| Compound | System | Method | Remark | Result |
|---|---|---|---|---|
| regular Si atom (as a self-trapping site) near the interface of SiO2 on Si(001) (model 4) | 2.9 Å into the amorphous SiO2 from interface 1, at a site bonded to 4 O, Fermi level at the VBM of Si | r²SCAN | one site in one model; not checked against measurements | formation energy from the neutral site as built (charge 0) 0.00 eV |
| single-layer WS2 | one impact of a neutral 25 eV Ar atom, launched straight down at a 0 K slab, toward a spot 0.1 Å from the middle of the widest space between top atoms, on a line 1.73 Å from one top S and 1.87 Å from a second, depths counted down from the highest host atom, negative values lying above it | r²SCAN molecular dynamics | one trajectory, not a mean | gain in potential energy (at 1.2 fs) -0.02 eV; gain in potential energy (at 7.1 fs) 0.16 eV; gain in potential energy (at 13.1 fs) 1.22 eV; gain in potential energy (at 19.3 fs) 4.86 eV; gain in potential energy (at 26.5 fs) 11.30 eV; gain in potential energy (at 39.7 fs) 17.99 eV |
| SiO2 (amorphous, 4.1 surface F per nm²) | C atom (bonded to H, 2 C and Hf; one of 8 alike) of intact adsorbed Hf(MeCp)2Me(OMe), adsorbed at an areal density of 0.69/nm² | r²SCAN ΔSCF on r²SCAN+rVV10 geometries | its lab check passed, but had no case like this; one small patch, and a learned potential made the glass; the surface is metastable, as it has a lower form; partly dissociated, with a bond stretched by over 18% | core-level C 1s binding energy (from the vacuum level of the adsorbate-free surface, calibrated to one measured line) 290.39 eV |
| the aqueous cleavage of the Si-O bond of Si(NH2)2(OH)-OSiH3 (a cluster model of silicon oxynitride) by F⁻ with NH4⁺ | 3 further explicit waters, etchant at 1 mol/L, its parts already together, associative path | LC-ωPBE-D3(BJ)/SMD//B3LYP-D4 | this method missed its lab check | Gibbs energy of the reactant complex relative to the separated reactants (25 °C) 19.3 kJ/mol; Gibbs energy of the first transition state relative to the separated reactants (Si-O forms and H transfer, 25 °C) 61.6 kJ/mol; Gibbs energy of the first intermediate relative to the separated reactants (adduct, 25 °C) 1.6 kJ/mol; Gibbs energy of the second transition state relative to the separated reactants (H transfer, 25 °C) 28.5 kJ/mol; Gibbs energy of the second intermediate relative to the separated reactants (adduct, 25 °C) -6.5 kJ/mol; Gibbs energy of the third transition state relative to the separated reactants (Si-F forms, 25 °C) 26.5 kJ/mol |
| bare GaAs(110) | C atom (bonded to H and 2 C; one of 2 alike) of intact adsorbed MgCp2, coverage 0.74 per nm² | r²SCAN ΔSCF on r²SCAN+rVV10 geometries | not checked against measurements; partly dissociated, with a bond stretched by over 18% | core-level C 1s binding-energy shift (relative to C bonded to H, 2 C and Mg in gaseous MgCp2) -1.17 eV; initial-state part of the C 1s shift (relative to C bonded to H, 2 C and Mg in gaseous MgCp2) 0.77 eV; final-state (screening) part of the C 1s shift (relative to C bonded to H, 2 C and Mg in gaseous MgCp2) -1.94 eV |
| non-crystalline Ta2O5 | one triplet O2 molecule, at one cell's bottleneck, in a ring of 6 Ta and 6 O atoms, centred 1.8 Å from the nearest atom of the undisturbed glass, closest contact O to O 2.25 Å | r²SCAN on r²SCAN+rVV10 geometries | not checked against measurements; a learned potential made the glass; bonds of the glass change; the search can miss sites where the gas takes an electron or reacts; the barrier is only a lower bound for its path; one of the path's saddles is unconfirmed, so the barrier may be too low; a lower path may be missing | barrier to permeation (highest point of the easiest path through the glass, relative to the free gas) 3.54 eV; barrier to diffusion (highest point of the easiest path through the glass, relative to the lowest site) 2.82 eV |
| CH3CH2I adsorbed on (110)-oriented Mo precovered with ethylbenzene at 1.7 × 10¹⁴ molecules/cm² | 1.75 nm² cell, PhEt: ethylbenzene | rev-vdW-DF2 | this method missed its lab check on clean surfaces; the search may have missed a lower arrangement of the layer | adsorption energy (negative if bound) -1.29 eV |
| AlN(10-10) passivated with a single NH2 on every outermost Al and a single H on every outermost N | etch step *Al + *NH2 + HCl(g) + H2O(g) → *Al-Cl + H2O(g) + NH3(g) (HCl turning NH2 into NH3, with H2O as the proton's relay), simulation cell of 0.93 nm² | r²SCAN+rVV10 | not checked against measurements | reaction energy (from the separated reactants to the separated products) -0.92 eV; reaction energy (from the separated reactants to the separated products, at the best site found) -1.03 eV; reaction energy (from the separated reactants to the adsorbed products, before desorption) -1.89 eV; desorption energy of both gaseous products 0.96 eV |
| S vacancy in the near-interface region of amorphous SiO2 on a single MoS2 layer | z = 1.5 Å into the ML MoS2 from interface 1, site with 3 Mo nearest neighbours | HSE06+D3(BJ) | one site in one model; a nearby site is lower; a lower state of another sort isn't counted; includes a wider rearrangement of the stack; not converged with the cell's size; a broken-symmetry spin state; this method missed its lab check | effective correlation energy U (charge -1) 0.68 eV |
| acid dissociation [NbO(C2H3O2)(OH)2(H2O)2] ⇌ [NbO(C2H3O2)(OH)3(H2O)]⁻ + H⁺ in water | ligand, in any protonation state: acetate | DLPNO-CCSD(T)/CBS//B3LYP-D4 plus ωB97M-V/SMD solvation with no outer waters and a literature proton hydration energy | the same calculation in ωB97M-V/SMD missed its lab check; the method's mean absolute error on like measurements is 4.4 log units | pKa at 25 °C 5.8 |
| hydroxyl-terminated beta-Ga2O3 (010) surface carrying 5.8 OH/nm² at terminal sites and 5.8 OH/nm² at bridging sites | C atom (in C4H10GaO3; bonded to 2 H, C and Ga; C-C 1.54 Å, C-Ga 1.97 Å) of the adsorbed product of the step O-GaEt2* + O3 → O-GaEt(CH2CH2-OOOH)* (earlier: GaEt3 binds at O-H and loses Et as C2H6), adsorbed at an areal density of 0.73/nm² | PBEsol ΔSCF on r²SCAN+rVV10 geometries | not checked against measurements; the product may have lower forms | core-level C 1s binding-energy shift (relative to C bonded to 2 H, C and Ga in gaseous GaEt3) -1.02 eV |
| process e⁻ + Co(OAc)3 → Co(OAc)2 + OAc⁻ (dissociative attachment, gas phase) | - | B2GP-PLYP-D3(BJ)//ωB97X-D3(BJ) | not checked against measurements | thermochemical threshold energy at 0 K -1.32 eV |